{"formula": "K2Mg2Si2O7", "sg": "P-31m", "case": "at 1.5 GPa", "xc": "HSE06", "remark": "without LO-TO splitting", "highest zone-center phonon frequency [cm-1]": 948}
{"formula": "GeSi6C", "sg": "R3m, no. 160", "case": "ε_[1-100] = +1.6%, uniaxial", "xc": "PET-OMat-S (machine-learned potential)", "remark": "without LO-TO splitting", "highest zone-center phonon frequency [cm-1]": 729}
{"formula": "Y2CrN", "sg": "R-3m, no. 166", "case": "(0001) in-plane biaxial strain of +3%, no out-of-plane cell relaxation", "xc": "HSE06", "remark": "without LO-TO splitting", "highest zone-center phonon frequency [cm-1]": 325}
{"formula": "NaBiHf2O6", "sg": "Imm2, no. 44", "xc": "MACE-MPA-0 (machine-learned potential)", "remark": "without LO-TO splitting", "highest zone-center phonon frequency [cm-1]": 755}
{"formula": "Co3Ge", "sg": "Pm-3m, no. 221", "xc": "r2SCAN", "remark": "doubtful; without LO-TO splitting", "highest zone-center phonon frequency [cm-1]": 266}
{"formula": "KCuAl2Se4", "sg": "I-4, no. 82", "xc": "LC-ωPBE", "remark": "without LO-TO splitting", "highest zone-center phonon frequency [cm-1]": 392}
{"formula": "RuRh2Pt", "sg": "I-4m2, no. 119", "case": "ε_[001] = +0.5%, uniaxial", "xc": "PBEsol", "remark": "without LO-TO splitting", "highest zone-center phonon frequency [cm-1]": 220}
{"formula": "V5Si", "sg": "Cmmm, no. 65", "case": "at 3 gigapascals", "xc": "PBEsol", "remark": "without LO-TO splitting", "highest zone-center phonon frequency [cm-1]": 403}